DFT results

crystal & case & method & remark & result \\
\hline
gaseous OsOCl & name: chlorooxoosmium & B2GP-PLYP-D3(BJ)//ωB97X-D3(BJ) & not checked against measurements & vertical ionization energy 9.45 eV; adiabatic electron affinity 2.20 eV; anion vertical detachment energy 2.75 eV \\
gaseous Ta(NtBu)(NEtMe) & name: (tert-butylimido)(ethylmethylamido)tantalum & ωB97M-V//ωB97X-D3(BJ) & not checked against measurements & vertical ionization energy 6.17 eV; adiabatic ionization energy (the cation is rearranged) 5.86 eV; vertical electron affinity 0.36 eV; adiabatic electron affinity 0.70 eV \\
gaseous HfF(NMe2)3 & name: tris(dimethylamido)fluorohafnium & r2SCAN-D4//ωB97X-D3(BJ) & not checked against measurements & vertical ionization energy 7.32 eV; adiabatic ionization energy 6.92 eV \\
gaseous GaMe(OEt) & name: ethoxo(methyl)gallium & B2GP-PLYP-D3(BJ)//ωB97X-D3(BJ) & not checked against measurements & vertical ionization energy 7.46 eV; adiabatic ionization energy 6.37 eV; vertical electron affinity 0.98 eV; adiabatic electron affinity 1.41 eV; anion vertical detachment energy 1.70 eV \\
gaseous MoCl2 & name: molybdenum dichloride & r2SCAN-D4//ωB97X-D3(BJ) & not checked against measurements & vertical ionization energy 8.67 eV; adiabatic ionization energy 8.52 eV; vertical electron affinity 1.69 eV; adiabatic electron affinity 2.34 eV; anion vertical detachment energy 2.72 eV \\
gaseous CdF2 & name: cadmium difluoride & PBE0-D3(BJ)//ωB97X-D3(BJ) & - & vertical ionization energy 12.58 eV \\
gaseous Si(OMe)3(OAc) & name: (acetato)trimethoxysilane & B2GP-PLYP-D3(BJ)//ωB97X-D3(BJ) & not checked against measurements & vertical ionization energy 10.48 eV; adiabatic ionization energy 9.43 eV \\
gaseous PtBr2(CO) & name: dibromo(carbonyl)platinum & ωB97M-V//ωB97X-D3(BJ) & not checked against measurements & vertical ionization energy 9.62 eV; adiabatic ionization energy 9.49 eV; vertical electron affinity 2.63 eV; adiabatic electron affinity 3.23 eV; anion vertical detachment energy 3.69 eV \\
gaseous RhCl(NH2) & name: amidochlororhodium & r2SCAN-D4//ωB97X-D3(BJ) & not checked against measurements; a ground state's spin is unsure & vertical ionization energy 8.55 eV; adiabatic ionization energy 8.41 eV; vertical electron affinity 1.76 eV; adiabatic electron affinity 2.33 eV \\
gaseous AuO & name: gold monoxide & PBE0-D3(BJ)//ωB97X-D3(BJ) & not checked against measurements & vertical ionization energy 9.87 eV; adiabatic ionization energy 9.89 eV; vertical electron affinity 2.07 eV; adiabatic electron affinity 2.12 eV; anion vertical detachment energy 2.08 eV \\
gaseous Se2 & name: diselenium & ωB97M-V//ωB97X-D3(BJ) & not checked against measurements & vertical ionization energy 8.96 eV; adiabatic ionization energy 8.88 eV; vertical electron affinity 1.81 eV; anion vertical detachment energy 2.07 eV \\
gaseous ZnEt(NHMe) & name: ethyl(methylamido)zinc & CCSD(T)//ωB97X-D3(BJ) & not checked against measurements & vertical ionization energy 8.08 eV; adiabatic ionization energy 7.86 eV \\